Computed values

Compound & Symmetry & Case & Functional & Remark & Result \\
\hline
Ag$_{5}$CuSn$_{2}$ & No. 25 & -1% (010) biaxial strain & PET-OMat-S (machine-learned potential) & - & energy relative to the unstrained structure 0.839 meV/atom; mean in-plane normal stress in the tension-positive convention -0.642 GPa \\
TaMoN$_{2}$ & No. 194 & biaxially strained by +1.5% in the (10$\bar{1}$0) plane, cell otherwise fixed & MACE-MPA-0 (machine-learned potential) & - & energy relative to the unstrained structure 12.52 meV/atom; mean in-plane normal stress in the tension-positive convention 12.08 GPa \\
Sc3InGa2N6 & P3m1 & -2.4% biaxial strain in the (0001) plane & PET-OMat-S+D3(BJ) (machine-learned potential) & - & energy relative to the unstrained structure 18.95 meV/atom; mean in-plane normal stress in the tension-positive convention -12.04 GPa \\
CaCdZn10 & P6/mmm & +1.2% uniaxial strain along [11-20] & r2SCAN & doubtful & energy relative to the unstrained structure -0.707 meV/atom \\
TlBr & - & isolated sheet, biaxially strained in plane by +0.8% & PET-OMAD-S (machine-learned potential) & - & energy relative to the unstrained structure 0.644 meV/atom; mean in-plane stress (σ$_{xx}$ + σ$_{yy}$)/2 (negative in compression) 0.239 N/m \\
TaNbO$_{5}$ & No. 26 & +2.4% (010) biaxial strain & PET-MAD-S 1.6 (machine-learned potential) & - & energy relative to the unstrained structure 7.457 meV/atom; mean in-plane normal stress in the tension-positive convention 3.298 GPa \\
Pb2ZrTiO6 & Pmm2 & +0.5% biaxial strain in the (001) plane & PBEsol & - & energy relative to the unstrained structure 0.383 meV/atom; mean in-plane normal stress in the tension-positive convention 0.922 GPa \\
BaSrZr$_{2}$O$_{6}$ & No. 63 & +1.6% (001) biaxial strain & r2SCAN & - & energy relative to the unstrained structure 6.971 meV/atom; mean in-plane normal stress in the tension-positive convention 5.060 GPa \\
Ta$_{4}$CN & No. 157 & -0.5% (0001) biaxial strain & SevenNet-0 (machine-learned potential) & - & energy relative to the unstrained structure 0.726 meV/atom; mean in-plane normal stress in the tension-positive convention -1.664 GPa \\
Pt6GeSi2 & P-6 & -1% uniaxial strain along [0001] & PET-OMat-S (machine-learned potential) & - & energy relative to the unstrained structure 0.516 meV/atom; σ (uniaxial, tension positive) -1.113 GPa \\
Pd4Se & P-421c & +1% biaxial strain in the (001) plane & PET-OMAD-S (machine-learned potential) & - & energy relative to the unstrained structure 1.549 meV/atom; mean in-plane normal stress in the tension-positive convention 1.623 GPa \\
ZrO$_{2}$ & No. 137 & +2% axial strain in the [100] direction & PBEsol & - & energy relative to the unstrained structure 3.028 meV/atom; σ (uniaxial, tension positive) 4.535 GPa \\
CuSb$_{2}$GaTe$_{5}$ & No. 156 & +1.2% (0001) biaxial strain & PBE+D3(BJ) & doubtful & energy relative to the unstrained structure 1.645 meV/atom \\
In3GaAl2Sb6 & P3m1 & -0.5% biaxial strain in the (11-20) plane & PBEsol & - & energy relative to the unstrained structure 0.531 meV/atom; mean in-plane normal stress in the tension-positive convention -0.427 GPa \\
Si$_{6}$Ge$_{5}$C & No. 8 & applied [001]–[010] shear of +3.6% & r2SCAN & - & energy relative to the unstrained structure 6.002 meV/atom; tangential stress 2.811 GPa \\
ordered Ge$_{0.25}$Si$_{0.75}$ & No. 160 & +0.75% (0001) biaxial strain & SevenNet-l3i5 (machine-learned potential) & - & energy relative to the unstrained structure 1.273 meV/atom; mean in-plane normal stress in the tension-positive convention 1.271 GPa \\
Sr$_{3}$MgNb$_{2}$O$_{9}$ & No. 164 & -0.5% axial strain in the [11$\bar{2}$0] direction & WC & doubtful: it includes the strain energy of another functional's geometry & energy relative to the unstrained structure -0.485 meV/atom \\
TaNbCN & No. 8 & -3.6% axial strain in the [010] direction & MACE-MPA-0 (machine-learned potential) & - & energy relative to the unstrained structure 21.02 meV/atom; σ (uniaxial, tension positive) -16.95 GPa \\
wurtzite CdS & - & +2% (0001) biaxial strain & CHGNet 0.3.0+D3(BJ) (machine-learned potential) & - & energy relative to the unstrained structure 4.935 meV/atom; mean in-plane normal stress in the tension-positive convention 1.211 GPa \\
ordered Sc$_{0.5}$In$_{0.5}$N & No. 166 & -2.25% strain along [0001], no Poisson relaxation & PBEsol & - & energy relative to the unstrained structure 6.848 meV/atom; σ (uniaxial, tension positive) -8.316 GPa \\
Sc$_{3}$GaAl$_{2}$N$_{6}$ & No. 38 & -1.2% (100) biaxial strain & PET-OMat-S+D3(BJ) (machine-learned potential) & - & energy relative to the unstrained structure 4.097 meV/atom; mean in-plane normal stress in the tension-positive convention -4.802 GPa \\
GaAl$_{2}$PAs$_{2}$ & No. 8 & -2.25% (001) biaxial strain & GFN1-xTB (tight binding) & - & energy relative to the unstrained structure 7.991 meV/atom; mean in-plane normal stress in the tension-positive convention -2.638 GPa \\
Pd$_{2}$Cu$_{3}$ & No. 123 & applied [110]–[001] shear of +2.25% & EAM (force field) & - & energy relative to the unstrained structure 1.455 meV/atom; tangential stress 1.539 GPa \\
HfWO4 & P21 & +3.6% uniaxial strain along [100] & r2SCAN & - & energy relative to the unstrained structure 11.58 meV/atom; σ (uniaxial, tension positive) 9.670 GPa \\
MoPt2Si3 & Pmc21 & -1% biaxial strain in the (001) plane & PET-OMAD-S (machine-learned potential) & - & energy relative to the unstrained structure 3.298 meV/atom; mean in-plane normal stress in the tension-positive convention -3.743 GPa \\
ordered Mg$_{0.5}$Zn$_{0.5}$O & No. 166 & biaxially strained by +2.25% in the (0001) plane, cell otherwise fixed & SevenNet-l3i5 (machine-learned potential) & - & energy relative to the unstrained structure 11.51 meV/atom; mean in-plane normal stress in the tension-positive convention 8.048 GPa \\
WS$_{2}$ & No. 194 & +1.5% (0001) biaxial strain & GFN1-xTB (tight binding) & - & energy relative to the unstrained structure 5.535 meV/atom; mean in-plane normal stress in the tension-positive convention 3.380 GPa \\
ordered In$_{0.8}$Ga$_{0.2}$Sb & No. 44 & +1.2% axial strain in the [001] direction & r2SCAN & - & energy relative to the unstrained structure 0.625 meV/atom; σ (uniaxial, tension positive) 0.528 GPa \\
LiAlPI & No. 186 & biaxially strained by +2% in the (0001) plane, cell otherwise fixed & PET-MAD-S 1.6 (machine-learned potential) & - & energy relative to the unstrained structure 3.875 meV/atom; mean in-plane normal stress in the tension-positive convention 1.098 GPa \\
zinc-blende CdTe & F-43m & -1% uniaxial strain along [111] & WC & - & energy relative to the unstrained structure 0.566 meV/atom; σ (uniaxial, tension positive) -0.494 GPa \\
Ti$_{2}$NbMoN$_{4}$ & No. 156 & +1% axial strain in the [1$\bar{1}$00] direction & SevenNet-l3i5 (machine-learned potential) & - & energy relative to the unstrained structure 1.149 meV/atom; σ (uniaxial, tension positive) 3.482 GPa \\
Ba3ZrTi2O9 & Amm2 & +3% biaxial strain in the (100) plane, other dimensions held & PET-MAD-S 1.6+D3(BJ) (machine-learned potential) & - & energy relative to the unstrained structure 18.28 meV/atom; mean in-plane normal stress in the tension-positive convention 6.489 GPa \\